Simulation summary

Formula  Space group  Theory  Result
Au₂Pd₆Ti  C2/m  r²SCAN  N_3d(EF) of Ti in states/(eV·Ti atom) 0.75; N_4d(EF) of Pd in states/(eV·Pd atom) 0.33; N_5d(EF) of Au in states/(eV·Au atom) 0.089
Cu₃LaSe₃  P-31m  r²SCAN  principal EFG component Vzz at the La site -1.59 ×10²¹ V/m²; quadrupole asymmetry parameter for lanthanum 0.00; magnitude of CQ(La) 7.94 MHz; highest nuclear quadrupole resonance frequency of lanthanum 1.70 MHz; principal EFG component Vzz at the Cu site -1.06 ×10²¹ V/m²; quadrupole asymmetry parameter for copper 0.88
Sc2Fe3Al9  C2/c  r²SCAN  mean net atomic charge of Sc from Bader analysis 1.45 e; mean net atomic charge of Fe from Bader analysis -3.43 e; mean net atomic charge of Al from Bader analysis 0.82 e
C₁₅H₁₇NO₅S₂  P2₁  r2SCAN+rVV10  principal EFG component Vzz at the N site -6.84 ×10²¹ V/m²; quadrupole asymmetry parameter for nitrogen 0.37; magnitude of CQ(N) 3.38 MHz; highest nuclear quadrupole resonance frequency of nitrogen 2.85 MHz
GaH₄Br  P1  r2SCAN+rVV10  Ga 4s orbital occupancy per atom 1.9; normalized first moment of the occupied Ga 4s projected density of states about the VBM -2.94 eV; Ga 4p orbital occupancy per atom 0.9; H 1s orbital occupancy per atom 1.0; normalized first moment of the occupied H 1s projected density of states about the VBM -4.98 eV; Br 4p orbital occupancy per atom 5.3
La2FeSn2  C2/m  r²SCAN  magnetization M 0.00 μB/atom
ZnBa₂Te₂F₂  P-4m2  r2SCAN+rVV10  average electron effective mass 0.31 m_0
Ca₂RbCs₂Cl₇  I4/mmm  r2SCAN+rVV10 shifted to the HSE06 gap  static index of refraction (electronic only) 1.62; ε_inf 2.63; n(589 nm) 1.64; birefringence in the long-wavelength limit 0.005; birefringence at a wavelength of 589 nm 0.005; Abbe no. 47
GaBiO₃  P2₁/c  r²SCAN  stiffness matrix element C11 169 GPa; stiffness matrix element C12 49.1 GPa; stiffness matrix element C13 40.6 GPa; stiffness matrix element C22 163 GPa; stiffness matrix element C23 18.0 GPa; stiffness matrix element C33 52.8 GPa
TiLaAs₂  R-3m  r²SCAN  magnetization M 0.00 μB/atom
Al₅NiFe  Amm2  r²SCAN  Fe 3d orbital occupancy per atom 7.3; centroid of the occupied Fe 3d PDOS (EF = 0) -1.52 eV; Ni 3d orbital occupancy per atom 8.9; centroid of the occupied Ni 3d PDOS (EF = 0) -2.64 eV; Al 3p orbital occupancy per atom 2.2; centroid of the occupied Al 3p PDOS (EF = 0) -4.31 eV
Pd₄Sc₃P₄  Immm  r²SCAN  DOS at EF 0.27 per eV per atom
ZnAg₂Cu  Imm2  r²SCAN  Drude plasma energy ħΩ_p 7.94 eV; RMS Fermi velocity 11.7 ×10⁵ m/s; ρ·λ 9.58 ×10⁻¹⁶ Ω m²; minimum plasma frequency 7.53 eV; largest principal value of ωp 8.46 eV; ρ × λ (best axis) 8.38 ×10⁻¹⁶ Ω m²
AuRuSr₂N  P4/mmm  r²SCAN  N_4d(EF) of Sr in states/(eV·Sr atom) 0.29; N_4d(EF) of Ru in states/(eV·Ru atom) 0.53; N_5d(EF) of Au in states/(eV·Au atom) 0.023; N_2p(EF) of N in states/(eV·N atom) 0.17
ZnCuNa₂F₆  P2₁/c  HSE  calculated E_gap 4.10 eV
C₇H₁₂ClNO₃S  P-1  r2SCAN+rVV10 shifted to the HSE06 gap  refractive index at 589 nm in a direction 5° from the a axis 1.57; RI at 589 nm (vibration direction 24° from b) 1.85; n(589 nm) at 12° from c 1.90
Cr₂ScYB₈  Pmc2₁  r²SCAN  formation energy from the elements -0.71 eV per atom
K6AlP3  P21/m  r2SCAN+rVV10  average electron effective mass 0.30 m_0
ThGdB₈  Cmmm  r²SCAN  magnitude of CQ(Th) 1398 MHz; highest nuclear quadrupole resonance frequency of thorium 402 MHz
FeTi₆As₂  P-62m  r2SCAN with spin–orbit coupling  magnetocrystalline anisotropy constant 0.037 MJ/m³; E_MCA 0.016 meV per magnetic atom
MoCa₂BaN₄  Pbca  r2SCAN shifted to the HSE06 gap  real part of the refractive index for E ∥ a at 589 nm 2.47; real part of the refractive index for E ∥ b at 589 nm 2.51; refractive index along the c axis at 589 nm 2.49
PuBe₂CsF₈  C2  r2SCAN+U  average volume per atom 15.9 Å³ per atom
Sc6PtAs2  P-62m  r²SCAN  magnetization M 0.52 μB/atom
palladium sulfite  P2₁/m  r2SCAN+rVV10  mdh* 3.7 m_0; effective density of states in the valence band at 300 K 1.8e+20 cm^-3; VB1–VB2 splitting 0.33 eV
Ca2CrSbO6  P21/c  GW (G0W0@r2SCAN)  calculated lowest direct bandgap 3.25 eV; calculated band gap including spin-orbit coupling 3.24 eV; separation of the spin-resolved valence band edges Ev↑ and Ev↓ 2.07 eV; abs(E_CBM↑ − E_CBM↓) 0.61 eV; quasiparticle renormalization factor Z at the VBM 0.72; QP renormalization factor Z_CBM 0.75
Dy6CoTe2  P-62m  r2SCAN+rVV10  μ_Co (excl. 4f moments) 1.00 μB
Al₃Ga₂Ag₄  P3m1  r²SCAN  Ag 4d orbital occupancy per atom 9.8; centroid of the occupied Ag 4d PDOS (EF = 0) -5.38 eV; Ga 4s orbital occupancy per atom 1.3; centroid of the occupied Ga 4s PDOS (EF = 0) -5.45 eV; Ga 4p orbital occupancy per atom 2.0; centroid of the occupied Ga 4p PDOS (EF = 0) -4.19 eV
triamminetrichlororhodium(III)  P2₁/m  r2SCAN+rVV10  m*_DOS (electrons) 6.2 m_0; CB effective density of states at 300 K 3.9e+20 cm^-3; energy difference between the first and second conduction bands 0.00 eV; hole effective mass mh* 5.0 m_0; mdh* 6.1 m_0; effective density of states in the valence band at 300 K 3.8e+20 cm^-3
Ca2Ni2Rh  Immm  r²SCAN  interband ε2 at 0.5 eV 54; interband ε2 at 0.75 eV 45; interband ε2 at 1 eV 20; interband ε2 at 1.25 eV 18; interband ε2 at 1.5 eV 16; interband ε2 at 2 eV 20
Rh₅LaGe₂  Immm  r²SCAN  average volume per atom 16.8 Å³ per atom
PtMnAsO₆  C2/c  r2SCAN+U  theoretical density 7.53 g/cm^3
Hf₇Sb₂As₂  Imm2  r²SCAN  interband ε2 at 3 eV 14; interband ε2 at 5 eV 9.3